First-principles data

- amorphous InGaZnO4 of low density (5.24 g/cm³), Zn atom (bonded to 4 O; 3.49 Å from the defect) at an O vacancy holding one H (charge -1; as H on metal; the missing O was bonded to 1 Ga and 2 Zn; nearest metals Zn at 1.3 Å, Zn at 1.6 Å, Ga at 1.7 Å, In at 3.1 Å and Zn at 3.5 Å): DFT-r2SCAN (remark: not checked against measurements; a learned potential made the glass; metals trap two of the electrons, and in HSE06 such forms are almost never as stable as charge +1; without the cell's charged background, about 0.2 eV higher per unit of positive charge; with the core hole its sign may differ) ΔE_B(Zn 1s, initial state) with respect to the pristine-film Zn average -0.26 eV, Zn 1s binding energy shift without final-state effects, relative to the same atom in the absence of the defect 0.04 eV